Computed values

Q: What does PBEsol give for Hf2InAl in I-4m2?
A: The density of states N(E) averaged over approximately E_F ± 0.2 eV is 0.432 states/eV per atom, the mean carrier speed at the Fermi energy is 3.579 10⁵ m/s, the Voigt–Reuss–Hill shear modulus is 48.38 GPa, the polycrystalline Young's modulus (Hill) is 126.9 GPa, the elastic constant C11 is 155.9 GPa and the elastic constant C12 is 138.1 GPa.

Task: estimate the SG4 result for Ge3 S4 Se2 in No. 12.
Answer: density of states N(E) averaged over approximately E_F ± 0.2 eV 0.081 states/eV per atom